Calculated properties

| compound | symmetry | theory | density of states within about 0.2 eV of the Fermi level [states/eV per atom] | spin polarisation near the Fermi level [%] | largest spin moment on one atom [μB] |
|---|---|---|---|---|---|
| Co5 Ta1 | Cmmm | LDA | 1.156 | -36.68 | 1.150 |